compound	symmetry	case	functional	remark	result
amorphous In-Ga-Zn-O (In:Ga:Zn = 4:2:3)	-	O atom (bonded to 1 In, 2 Ga and 1 Zn; 2.92 Å from the defect) at an O vacancy holding two H (charge 0; as two H on metals; the missing O was bonded to 3 In; nearest metals In at 2.0 Å, In at 2.2 Å, In at 2.3 Å, Ga at 3.0 Å and Zn at 3.1 Å)	LAK on r²SCAN geometries	such values missed their lab check; a learned potential made the glass	electric quadrupole coupling constant C_Q of the O-17 nucleus 1.90 MHz
formation of Si(OH)2(CH2SiH3)(OP(O)(OH)2) and SiH3(NH2) from H3PO4 and Si(OH)2(NHSiH3)(CH2SiH3) in water	-	1 M undissociated species in pure water, implicit solvent only	ωB97M-V/SMD//B3LYP-D4	checked against only a few measurements	ΔrG(25 °C) -37.0 kJ/mol; Eel(products) − Eel(reactants) -41.0 kJ/mol
BH3* dissociation to BH2* + H* on B/Rh(111) with 23.8 B atoms/nm²	-	lateral cell area: 1.01 nm²	harmonic transition-state theory on r²SCAN+rVV10//rev-vdW-DF2	the same calculation in rev-vdW-DF2 missed its lab check on clean surfaces' barriers; the layer has a lower arrangement that the search missed; the surface itself rearranges; counts from the reactant's rearranged layer; the top may be too high, as its layer is in a higher form than the reactant's; the slab's lower magnetic state isn't used	log10 of the reactive sticking probability at 300 °C 0.0
wurtzite Al0.67Sc0.33N with Zn on 8.33% of the cation sites and Hf on 8.33% of the cation sites	-	stress-free, one quasi-random Al24Sc16Hf4Zn4N48 cell	LDA	-	ε11^S (static, ⊥ c) 10.54; static k value along c at fixed strain 19.23
cubic Y2O3	Ia-3	yttrium-site germanium (Ge_Y), q = -1, Y site (6 × O, 2.28 Å)	r2SCAN	such values missed their lab check	initial-state O 1s core-level shift ΔEB with respect to the perfect crystal for the atom at 2.0 Å from the defect centre 0.24 eV; initial-state EB(defective) − EB(pristine) for O 1s, averaged over 2 atoms 2.1 Å from the defect center 0.16 eV; initial-state EB(defective) − EB(pristine) for O 1s, averaged over 2 atoms 2.8 Å from the defect center -0.83 eV; initial-state O 1s core-level shift ΔEB with respect to the perfect crystal for the atom at 2.9 Å from the defect centre -0.89 eV
amorphous SiO2 with 4.1 OH/nm²	-	reaction O-[C3H9Si]* + MoOF4 → O-MoOF3* + [C3H9Si]F at a full inhibitor layer of (dimethylamino)trimethylsilane (bound by SiMe3(NMe2) + H* → SiC3H9* + C2H7N; 2.8 per nm²), slab cell with a surface area of 1.45 nm²	r²SCAN+rVV10	not checked against measurements; one patch of a glass that a learned potential made; the slab has a lower form	ΔE, separated reactants → adsorbed products -0.91 eV
loss of one H from BH2OC(CH3)(CHC(CH3)(O))* to form BHOC(CH3)(CHC(CH3)(O))* and H* on copper (111)	-	-	rev-vdW-DF2	this method missed its lab check	forward barrier Ea,fwd, referenced to the adsorbed reactant 0.59 eV; transition-state level on the energy profile, with the gas-phase reactant as zero 0.46 eV
amorphous gallium-zinc oxide (1:5 Ga:Zn)	-	Zn atom (bonded to 4 O at 1.95 to 2.03 Å), non-defective cell, melt-quench realization 2	HSE06 on r²SCAN geometries	such values missed their lab check; a learned potential made the glass	C_Q (e²qQ/h) of ⁶⁷Zn -12.4 MHz
wurtzite ZnO	P63mc	Hf on Zn's site, charge +2	r2SCAN	-	Hf off-site displacement Δr 0.08 Å
tetragonal LaIrGe	I41md	crystal structure from r2SCAN	r²SCAN + Boltzmann transport with a constant mean free path	this method missed its lab check; the bands' parts of the mean Hall coefficient nearly cancel, so unequal scattering could change even its sign	apparent Hall density at T = 295 K based on the magnitude of the average RH 3.16 ×10²² cm⁻³; μH/λ at 295 K (mean free path λ in nm) 0.555 cm²/(V s)
gaseous WCl5	-	10 Pa in 100 Pa N2	unimolecular rate theory on PBE0-D3(BJ)	the same calculation in ωB97M-V missed its lab check on main-group rates; spin-orbit coupling is treated only roughly	log10 of an upper bound on the total one-step unimolecular decomposition rate in s⁻¹ at 100 °C -20.5; log10 of an upper bound on the total one-step unimolecular decomposition rate in s⁻¹ at 200 °C -12.7; log10 of an upper bound on the total one-step unimolecular decomposition rate in s⁻¹ at 300 °C -7.7; log10 of an upper bound on the total one-step unimolecular decomposition rate in s⁻¹ at 400 °C -4.2; lower bound on the temperature at which the total one-step unimolecular decomposition rate reaches 0.01 s⁻¹ 495 °C
surface reaction Al(CH3)3(ads) + WCl6(ads) → Al(CH3)3Cl(ads) + WCl5(ads) on W(110)	-	-	r²SCAN+rVV10//rev-vdW-DF2	this method puts whole depositions too far uphill; a bond is so stretched that an adsorbate may be little more than its pieces	reaction energy for separately adsorbed reactants and products -4.11 eV
amorphous Si3N4 with NH2 and NH surface densities of 4.3 and 4.3 nm⁻²	-	etch step (*N)3SiF + HF(g) + NH3(g) → (*N)2SiF2 + *NH + NH3(g) (HF breaking the Si-N back bond, with NH3 as the proton's relay), reacting Si: initial d(Si-F) = 1.61 Å, d(Si-N) = 1.74, 1.74, 1.75 Å, 1.74 Å bond broken, 1.16 nm² supercell	HSE06-D3(BJ)//r²SCAN+rVV10	not checked against measurements; one patch of a glass that a learned potential made; one site of one small amorphous model; the surface is metastable, as it has a lower form	energy of co-adsorption of both molecules prior to reaction (exothermic negative) -1.42 eV
gas-phase dissociative ionization e⁻ + B(OEt)3 → B(OEt)2⁺ + OEt + 2 e⁻	-	-	PBE0-D3(BJ)//ωB97X-D3(BJ)	not checked against measurements; a structure keeps a stray imaginary mode	thermochemical onset at 0 K 11.26 eV
aqueous-phase Ge-O bond scission by HCl in the SiGe oxide model cluster Ge(OH)2F-OSiH3	-	associative route in 1 M pre-associated etchant with 3 extra explicit solvent waters	ωB97M-V/SMD//B3LYP-D4	this method missed its lab check	Eel(reactant complex) − Eel(separated reactants) -45.5 kJ/mol; Eel(TS1, Ge-Cl formation) − Eel(separated reactants) -45.2 kJ/mol; electronic energy of adduct IM1 with respect to the separated reactants -65.6 kJ/mol; second-step (H transfer) transition-state electronic energy relative to the reactants at infinite separation -40.5 kJ/mol; electronic energy of the second intermediate (adduct) relative to the isolated reactants -43.8 kJ/mol; ΔEel of the Ge–O bond-breaking transition state TS3 vs. separated reactants -37.4 kJ/mol
aqueous-phase Si–N bond rupture by the OH⁻ ion at a corner SiH-NH linkage (silicon nitride modelled as a Si4(NH)6 cage with H on its other corners)	-	3 extra explicit H2O, [etchant] = 1 M, associative pathway	ωB97M-V/SMD//B3LYP-D4	this method missed its lab check	ΔG of the reactant complex vs. separated reactants (25 °C) 27.4 kJ/mol; G(TS1) − G(separated reactants) for Si–O formation at 25 °C 45.1 kJ/mol; free energy of the adduct intermediate relative to the isolated reactants at 25 °C 18.0 kJ/mol; relative Gibbs energy of TS2 (Si-N cleavage and H transfer, 25 °C, separated reactants = 0) 31.2 kJ/mol; Gibbs free energy change from the separated reactants to the product complex at 25 °C -95.1 kJ/mol
amorphous Al2O3 with 7.2 OH/nm²	-	reaction O-H* + Ru(tmm)(CO)3 → O-Ru(CO)3(tmm·H)* (Ru(tmm)(CO)3 = tricarbonyl(trimethylenemethane)ruthenium) at a full inhibitor layer of bis(dimethylamino)dimethylsilane (bound by SiMe2(NMe2)2 + H* → SiC4H12N* + C2H7N; 1.8 per nm²), slab cell with a surface area of 1.11 nm²	rev-vdW-DF2//r²SCAN+rVV10	not checked against measurements; an unconfirmed saddle; one patch of a glass that a learned potential made; the slab has a lower form	apparent barrier (transition state vs. separated reactants) 1.21 eV; surface reaction barrier starting from the adsorbed state 1.70 eV; ΔE‡ shift of the TS level by the inhibitor (inhibited − uninhibited, best site on each) 0.51 eV
A15 Mo3Sn	-	no grain boundaries, completely diffuse surface scattering, orientation average	PBEsol + a Boltzmann size-effect model	not checked against measurements; its bulk resistivity comes from a calculation that missed its lab check	ρ_film (5 nm, 295 K) 26.3 μΩ-cm; ρ_film (10 nm, 295 K) 21.6 μΩ-cm; ρ_film (20 nm, 295 K) 19.2 μΩ-cm; ρ_film (50 nm, 295 K) 17.9 μΩ-cm
second transition state in the aqueous cleavage of the Si-H bond of SiHF2-H by water	-	3 further explicit waters, in pure water, associative path; at this point: Si-H breaks and H transfer	B3LYP-D4/C-PCM	-	internuclear distance of the scissile Si–H bond to the leaving group 1.709 Å; imaginary frequency magnitude 926 cm⁻¹
Si-substituted Pca2₁ ZrO2, 6.25% of cation sites	-	zero stress, one Zr30Si2O64 special quasirandom structure (SQS)	HSE06	not checked against measurements; the polar phase is strongly distorted	tr(ε∞)/3 4.56
H atom transfer from adsorbed Si2H6 to the Si-terminated NiSi2(111) surface, leaving SiH3SiH2*	-	-	RPBE//rev-vdW-DF2	not checked against measurements	reaction energy for separately adsorbed reactants and products -0.68 eV
MoI on N-precovered Mo(110) (10.7 N/nm²)	-	lateral cell area: 1.12 nm²	rev-vdW-DF2	the layer rearranges into a lower form than its reference	shortest bond between an Mo atom of the adsorbate and an Mo atom of the surface 2.72 Å; d_Mo–I of the adsorbed species 2.62 Å
a shorted capacitor of wurtzite AlN (0001) between Rh(110) electrodes	-	8 cation planes thick, fcc Rh strained to fit the film, abrupt single-domain model, planes counted from the interface that the polarization points away from	r²SCAN+rVV10	not checked against measurements	average Bader charge of the cations in cation plane 1 2.39 e; average Bader charge of the cations in cation plane 2 2.40 e; average Bader charge of the cations in cation plane 3 2.40 e; average Bader charge of the cations in cation plane 4 2.40 e; average Bader charge of the cations in cation plane 5 2.40 e; average Bader charge of the cations in cation plane 6 2.40 e
amorphous In-Ga-Zn-O (In:Ga:Zn = 5:1:6)	-	O atom (bonded to 3 In and 1 Zn at 1.94 to 2.29 Å), non-defective cell, melt-quench realization 1	r2SCAN	such values missed their lab check; a learned potential made the glass	electric quadrupole coupling constant C_Q of the O-17 nucleus 2.03 MHz; ηQ 0.56